Computed values

[Te(OH)$_{3}$(H$_{2}$O)$_{2}$]+ in aqueous media, distorted square pyramidal, singlet by B3LYP-D4/C-PCM with no outer waters -> smallest Te–O bond length to a hydroxido ligand 1.956 angstrom, max. tellurium–hydroxide bond length r(Te–OH) 1.966 angstrom, shortest bond distance between tellurium and an aqua ligand 2.572 angstrom, maximum Te–O(water) bond length 2.588 angstrom